At the r²SCAN+rVV10 level, a substitutional Zr impurity at the Ti site (ZrTi) in TiTaCr₄ [F4̄3m] (1 of 4 replaced) shows a substitutional energy of 0.50 eV.

At the LDA level, a neutral Co-on-Cu antisite defect (CoCu) in CoCuO₃ [R3̄] (40-atom supercell, referenced to the pure elements) (remark: doubtful: it includes the strain energy of another functional's geometry) shows a defect formation energy of -1.06 eV.

According to HSE06+D3, a sheet of H2Cd2O3 [P-3m1] (1 layer) has a computed bandgap energy of 2.43 eV.

According to PBEsol, a (100)-oriented surface of SrRhPdP₂ [I4̄m2] (8.3 Å thick) has a vacuum work function of 3.76 eV.

According to rMS-RPBEl, CaPdAl6 [P4/mmm] has a density of states N(E) averaged over approximately EF ± 0.4 eV of 0.276 states/eV per atom.

According to HSE06, double perovskite Sr₂CeIrO₆ has a density of states N(E) averaged over approximately EF ± 0.4 eV of 0.012 states/eV per atom.

According to r2SCAN, a substitutional B impurity at the N site (BN) (next to 6 Nb) in ZrNb₃N₄ [P6̄m2] (1 of 16 replaced) has a substitutional energy of 1.89 eV.

At the HSE12s level, the (110) surface of Fe5CoNi4 [P4/mmm] (7.0 Å film) (remark: doubtful: the run may have ended in a false, metastable or unconverged electronic or spin state) shows a vacuum work function of 4.14 eV.

According to HSE06, a (110)-oriented surface of Al₂CS [I4̄2d] (7.1 Å thick) has a specific surface energy of 1.57 J/m^2.

According to HSE06, CoNiSi [Pnma] has a cell volume per atom of 10.4 Å³ per atom.

According to r2SCAN, the (110) surface of RuPtNi2Al2 [P4mm] (5.9 Å film) has an avg. NN distance rNN of 2.448 Å, a slab thickness between the outermost nuclei of 4.301 Å and a shortest interatomic distance d_min of 2.323 Å.

According to r2SCAN, a (110)-oriented surface of ZrAg₅ [P4/mmm] (4.1 Å thick) has a computed bandgap energy of 0.00 eV.

At the r2SCAN level, a (100)-oriented surface of La₄In₂O [I4/mmm] (9.8 Å thick) shows a density of states N(E) averaged over approximately EF ± 0.2 eV of 0.805 states/eV per atom.

At the PBEsol level, a (112̄0)-oriented surface of InAlAsSb [R3m] (4.3 Å thick) shows a specific surface energy of 0.45 J/m^2.

According to vdW-DF-C09, a neutral S vacancy defect (VS) in SrH₂S₂ [P3̄m1] (45-atom supercell) has a computed maximum bandgap in the neighbourhood of the Fermi energy of 3.489 eV and a computed E_LUMO − E_HOMO of 3.489 eV.

According to HSE06, a substitutional Cu impurity at the Au site (CuAu) (5-fold site) in YAu₂Al₄Si [P4/nmm] (1 of 8 replaced) has a density of states N(E) averaged over approximately EF ± 0.4 eV of 0.181 states/eV per atom.